{"compound": "Co(CO)(NO) adsorbed on Al/Co-terminated CoAl(110) precovered with 11.0 O per nm²", "system": "0.91 nm² cell", "method": "rev-vdW-DF2", "remark": "the surface itself rearranges", "net Bader charge on the adsorbate [e]": -0.87, "work function change on adsorption [eV]": -0.55, "highest harmonic wavenumber of the adsorbate [cm-1]": 1837}
{"compound": "chlorinated rutile TiO2(110), with 2.6 terminal Cl and 2.6 bridging Cl per nm²", "system": "C atom (bonded to 3 H and O) of intact adsorbed MeOH, coverage 0.87 × 10¹⁴ cm⁻²", "method": "r2SCAN ΔSCF on r2SCAN+rVV10 geometries", "remark": "its lab check passed, but had no case like this", "core-level C 1s binding energy (from the vacuum level of the adsorbate-free surface, calibrated to one measured line) [eV]": 292.61}
{"compound": "aqueous [Ge(C2H3O2)2(OH)4]²⁻", "system": "octahedral, singlet, ligand bound by 2 carboxyl O; ligand, in any protonation state: acetate", "method": "B3LYP-D4/C-PCM with 12 explicit outer waters", "mean bond length from Ge to the ligand's carboxyl O [Å]": 2.040, "mean bond length from Ge to hydroxide [Å]": 1.871, "number of hydrogen bonds donated to the outer waters": 2, "number of hydrogen bonds accepted from the outer waters": 10}
{"compound": "dication [Ti(C5H7O2)(H2O)4]²⁺ in water", "system": "octahedral, doublet, ligand bound by 2 carbonyl O; ligand, in any protonation state: acetylacetonate", "method": "ωB97M-V/SMD//B3LYP-D4 with no outer waters", "intrinsic atomic orbital charge on Ti [e]": 1.44, "intrinsic atomic orbital charge on the acetylacetonate ligand [e]": -0.27, "mean intrinsic atomic orbital charge per water ligand [e]": 0.21, "intrinsic atomic orbital charge on the most positive H [e]": 0.447, "spin population on Ti": 0.97}
{"compound": "initially bare TiN(100), after 11.2 exchanges per nm² of N for 2 O", "system": "one impact of a neutral 25 eV Ar atom, incident along the normal, on a line that passes 1.72 Å from O 0.4 Å above the top and 1.61 Å from O 0.2 Å above the top, slab at 0 K, at the moment of the greatest force on the projectile", "method": "r²SCAN", "remark": "not checked against measurements; one trajectory, not a mean", "potential energy (relative to the slab at rest and the projectile far away) [eV]": 13.29}
{"compound": "BeCu", "space_group": "Pm-3m", "system": "brittle cleavage parallel to the (111) crystallographic plane, stepped cut, 3.78 × 6.54 Å cell", "method": "RPBE on rescaled r2SCAN geometries", "remark": "not checked against measurements", "relaxed work of separation (both faces together, for the lowest structure found in r2SCAN) [J/m²]": 3.71}
{"compound": "amorphous SiO2 surface model (OH coverage = 4.1 nm⁻²)", "system": "band of the O-H stretch of hydrogen-bonded OH bonded to Si (the 3rd highest in wavenumber of 3 such; one mode per cell) at the reacting site after the step O-H* + SiMe3(OEt) → O-SiMe2(OEt)* + CH4, cell area 1.5 nm²", "method": "GGA-PBEsol", "remark": "not checked against measurements; one small patch, and a learned potential made the glass; the product may have lower forms", "infrared intensity (per cell, field normal to the surface) [km/mol]": 140}
{"compound": "single Cr atom on unsupported pristine single-layer graphene at 4% equibiaxial tensile strain", "system": "most stable binding configuration", "method": "r2SCAN+rVV10", "remark": "the spin state depends on the k-mesh", "Hirshfeld moment of Cr [μB]": 5.04, "net spin moment [μB]": 5.36}
{"compound": "amorphous InGaZnO4 with 6.9 OH per nm²", "system": "band of the Si-H stretch of SiH3 bonded to O (the 2nd highest in wavenumber of 3 such; one mode per cell) at the reacting site before the step O-SiH3* + H2O → O-SiH2(OH)* + H2 (earlier: SiH3(NiPr2) binds at O-H and loses NiPr2 as HNiPr2), 1.2 nm² cell", "method": "rev-vdW-DF2", "remark": "such values missed their lab check in r2SCAN+rVV10; one small patch, and a learned potential made the glass", "harmonic wavenumber [cm-1]": 2105}
{"compound": "beta-silicon nitride", "system": "pair made of Al on the Si site and a H interstitial defect (Al_Si–H_i), net spin moment: 0 μB for charge 0, 1 μB for charge -1, metastable defect configuration for charge 0", "method": "r²SCAN", "remark": "a lower electronic state was found; one charge is never the lowest (negative U); one vibration describes it poorly; from an extrapolated curve; such values missed their lab check", "Huang Rhys factor (charge -1, from the geometry of charge 0)": 39}
{"compound": "diamond (carbon)", "system": "pair made of a substitutional Mg atom and a substitutional Sn atom (Mg_C–Sn_C), charge +2, spin 1, about C3v symmetry, nucleus: Mg with 9 C at 1.82 to 2.05 Å and 1 Sn at 2.25 Å, part of the defect, 3.73 Å from the atom with the most spin", "method": "HSE", "remark": "probably depends on the cell's size", "quadrupole coupling eQVzz/h of ²⁵Mg [MHz]": 5.04, "field-gradient asymmetry η": 0.00, "net spin on the atom (in its Voronoi cell) [electrons]": 0.029, "net s spin on the atom (in its PAW sphere) [electrons]": -0.001, "net p spin on the atom (in its PAW sphere) [electrons]": 0.011, "net d spin on the atom (in its PAW sphere) [electrons]": 0.017}
{"compound": "2H-MoS2", "space_group": "P63/mmc", "system": "F on S's site next to N on S's site, 2H polytype, at the measured lattice, charge -1, Cs symmetry, local vibrational mode: the 4th highest of 5, in a phonon gap", "method": "r²SCAN", "remark": "its lab check passed, but had no case like this", "isotope shift of the harmonic wavenumber (¹⁵N in place of ¹⁴N at the defect's N) [cm-1]": -0.3}
{"compound": "*CH3OH → *CH3O + *H on Mo(110) predosed with iodine to 6.2 atoms nm⁻²", "system": "surface cell area 1.12 nm²", "method": "harmonic transition-state theory on optB88-vdW//rev-vdW-DF2", "remark": "the same calculation in rev-vdW-DF2 missed its lab check on clean surfaces' barriers", "log10 of the forward rate constant in s⁻¹ (200 °C)": 10.5, "log10 of the forward rate constant in s⁻¹ (300 °C)": 11.0, "log10 of the forward rate constant in s⁻¹ (400 °C)": 11.4, "log10 of the backward rate constant in s⁻¹ (300 °C, per site at unit coverages)": -1.0}
{"compound": "amorphous In-Ga-Zn oxide (In:Ga:Zn = 3:1:1)", "system": "O atom (bonded to 1 In and 2 Ga; 2.47 Å from the defect) at an O vacancy holding one H (charge -1; as H on metal; the missing O was bonded to 2 In and 1 Ga; nearest metals In at 2.0 Å, Ga at 2.2 Å, In at 2.3 Å, In at 3.4 Å and Ga at 3.6 Å)", "method": "LAK on r2SCAN geometries", "remark": "such values missed their lab check; a learned potential made the glass; metals trap two of the electrons, and in HSE06 such forms are almost never as stable as charge +1", "quadrupole coupling C_Q of ¹⁷O [MHz]": 3.77}
{"compound": "InSb (space group F-43m) doped with 4.5×10²⁰ cm⁻³ Al occupying 3.12% of the In sublattice", "system": "ordered doping with neutral centers, lattice parameters constrained to undoped r2SCAN+rVV10 values, excluding spin-orbit coupling", "method": "r²SCAN", "remark": "not checked against measurements", "number of free carriers per dopant in the host's bands": 0.00}
{"compound": "trimolybdenum silicide", "space_group": "Pm-3n", "system": "Hf on the Mo site (Hf_Mo), chemical potentials bounded by the elemental phases or spontaneous vacancy formation, competing compounds not considered", "method": "r²SCAN", "remark": "not checked against measurements", "solution energy (Mo-rich, Hf from bulk Hf) [eV]": -0.13, "solution energy (Si-rich, Hf from bulk Hf) [eV]": -0.57}
{"compound": "O adsorbed on clean Au(111), coverage 13.7 nm⁻²", "system": "reaction H2O(g) → O(surface) + H2(g), 0.87 nm² surface cell", "method": "rev-vdW-DF2//r2SCAN+rVV10", "remark": "r2SCAN+rVV10 missed its lab check; a rebuilt layer, which a real surface needn't reach", "mean reaction energy (from zero up to this coverage) [eV]": 2.30}
{"compound": "3C-SiC", "space_group": "F-43m", "system": "B on C's site next to O on C's site, 3C polytype, charge +1, Cs symmetry", "method": "r²SCAN", "mean distance from B to 3 Si neighbours (for the defect's B) [Å]": 1.891, "mean distance from O to 3 Si neighbours (for the defect's O) [Å]": 1.924, "net spin moment [μB]": 0}
{"compound": "the aqueous equilibrium [Sn(C3H4N2)(H2O)3]²⁺ + C3H4N2 ⇌ [Sn(C3H4N2)2(H2O)2]²⁺ + H2O", "system": "ligand, in any protonation state: imidazole", "method": "PBE0-D3(BJ)/SMD//B3LYP-D4 with 12 explicit outer waters", "remark": "the same calculation in ωB97M-V/SMD missed its lab check; the method's mean absolute error on like measurements is 3.3 log units", "log10 of the binding constant at 25 °C": 3.7}
{"compound": "bare AlN(10-10)", "system": "Co atom (in C12H10Co2O6; bonded to 6 C) of reacted dicobalt hexacarbonyl tert-butylacetylene (rearranged), coverage 0.59 per nm²", "method": "PBEsol ΔSCF on r2SCAN+rVV10 geometries", "remark": "not checked against measurements; other products may be lower; less sure, as electrons probably drifted into a level that the hole pulls down; less sure for a transition metal in a compound", "core-level Co 2p3/2 binding-energy shift (relative to Co bonded to 5 C and Co in gaseous CCTBA) [eV]": -1.14}
{"compound": "Mo(110)/w-Al0.67Sc0.33N(0001)/Mo(110) capacitor in short circuit", "system": "8 cation planes thick, ordered alloy with zigzag chains of the rarer cation, bcc Mo strained to fit the film, single domain, with Ti in place of the metal of the electrode's first plane at its top interface, polarized toward the top interface", "method": "PBEsol on r2SCAN+rVV10 geometries", "remark": "not checked against measurements; an interface reacted", "shift of the top interface's electron barrier from the unmodified interface's [eV]": -0.52}
{"compound": "amorphous InGaO_x (In/Ga = 3/1)", "system": "O atom (neighbours Ga at 1.91 Å (which has 4 O), Ga at 2.06 Å (5 O), In at 2.24 Å (6 O), In at 2.30 Å (5 O); 2.44 Å from the defect) at an O vacancy (charge 0; the missing O was bonded to 2 In and 1 Ga; nearest metals In at 1.9 Å, In at 2.1 Å, Ga at 2.1 Å, In at 3.4 Å and In at 3.5 Å)", "method": "LAK on r2SCAN geometries", "remark": "such values missed their lab check; a learned potential made the glass; it may ionize in a larger cell", "quadrupole coupling C_Q of ¹⁷O [MHz]": -1.66, "field-gradient asymmetry η": 0.12}
{"compound": "amorphous multicomponent oxide with In, Ga and Zn cations in a mole ratio of 2:1:3", "system": "O atom (bonded to 2 In and 1 Zn; 2.92 Å from the defect) at interstitial H (charge -1; as a hydroxyl; nearest metals Zn at 2.6 Å, Zn at 2.6 Å, In at 2.6 Å, In at 2.8 Å and In at 2.8 Å)", "method": "HSE06 on r2SCAN geometries", "remark": "such values missed their lab check; a learned potential made the glass; it may ionize in a larger cell; metals trap two of the electrons, and in HSE06 such forms are almost never as stable as charge +1; includes a lasting rearrangement of the glass", "quadrupole coupling C_Q of ¹⁷O [MHz]": 5.30}
{"compound": "CHOH adsorbed on the Ru(0001) surface precovered with 9.8 × 10^14 O atoms/cm²", "system": "surface cell area 1.02 nm²", "method": "r2SCAN+rVV10//rev-vdW-DF2", "remark": "the same calculation in rev-vdW-DF2 missed its lab check on clean surfaces", "formation energy (against CH4(g), H2O(g) and H2(g)) [eV]": 1.41}
{"compound": "amorphous Ga-Zn oxide (Ga:Zn = 2:1)", "system": "O atom (bonded to 3 Ga; to 2 Ga and 1 Zn without the defect; 3.62 Å from the defect) at an O vacancy (charge +2; the missing O was bonded to 2 Ga and 1 Zn; nearest metals Zn at 1.7 Å, Ga at 2.2 Å, Ga at 2.6 Å, Ga at 3.1 Å and Zn at 3.1 Å)", "method": "r²SCAN", "remark": "such values missed their lab check; a learned potential made the glass; includes a lasting rearrangement of the glass", "quadrupole coupling C_Q of ¹⁷O [MHz]": 5.58, "field-gradient asymmetry η": 0.22}
{"compound": "surface reaction HfNI2_ads → HfNI_ads + I_ads on HfN(100), Hf/N termination", "method": "r2SCAN+rVV10//rev-vdW-DF2", "remark": "this method puts whole depositions too far uphill", "reaction energy (each species adsorbed separately) [eV]": 0.23}
{"compound": "an α-In2Se3-type monolayer of AlInSeTe2 (Te-Al-Se-In-Te from the bottom)", "system": "the polar form is the one with its fourfold metal below, uniform polarization reversal at fixed lattice", "method": "r²SCAN", "remark": "not checked against measurements", "switching barrier (from the polar form) [meV per 5-atom cell]": 340.56, "switching barrier (back from the reversed form) [meV per 5-atom cell]": 35.45}
{"compound": "Si2CN4", "space_group": "Aea2", "system": "La on C's site", "method": "DD-RSH-CAM", "remark": "this method missed its lab check on levels", "zero phonon line (electron capture at charge 0) [eV]": 3.77, "relaxation energy (electron capture at charge 0) [eV]": 1.76, "emission peak if radiative (electron capture at charge 0) [eV]": 2.01, "emission width at 300 K (electron capture at charge 0) [eV]": 0.85}
{"compound": "thermal ALD of HfSi with HfBr4 precursor followed by SiH4 co-reactant on HfSi(210) (Si termination, cell with b < c < a)", "system": "doses: 10 Pa for 2 s then 100 Pa for 10 s, with 5 s purges", "method": "a mean-field microkinetic model on RPBE//rev-vdW-DF2 (worse than guessing on published processes)", "remark": "this model missed its lab check; some by-products' volatility is assumed; no growth of HfSi; that may be false, as this functional puts deposition too far uphill", "net Hf growth per cycle (400 °C) [atoms/nm²]": 0.00, "net Si growth per cycle (400 °C) [atoms/nm²]": 0.00}
{"compound": "CH3N(CH3)CH2CH2NCH2 on Co/Si-terminated CoSi2(110)", "method": "detailed balance with unit sticking on optB88-vdW//rev-vdW-DF2", "remark": "the same calculation in rev-vdW-DF2 missed its lab check on binding energies", "log10 of the desorption rate constant in s⁻¹ (200 °C)": -7.4, "log10 of the desorption rate constant in s⁻¹ (300 °C)": -2.6, "log10 of the desorption rate constant in s⁻¹ (400 °C)": 0.8}
{"compound": "pristine AlAs(001) c(4×4)β", "system": "reaction H2(g) → H* + H* (dissociative adsorption) at the two atoms of one dimer (bare As and bare As), central dimer of the block, 1.28 nm² surface cell", "method": "r2SCAN+rVV10", "remark": "this method missed its lab check on barriers", "activation barrier (from the adsorbed state) [eV]": 2.09, "transition-state energy (relative to the separated reactants) [eV]": 2.06}
{"compound": "fluorinated monoclinic ZrO2(001), with 7.5 bridging F per nm²", "system": "recoil ejection of O from the surface, kick along the outward normal to the O atom, which has 3 O-Zr bonds to the surface and lies 1.75 Å below the highest atom, 1.07 nm² cell at 0 K", "method": "PBEsol on r2SCAN geometries", "remark": "not checked against measurements", "frozen-atom removal energy (to take neutral O far away with every atom frozen) [eV]": 9.93}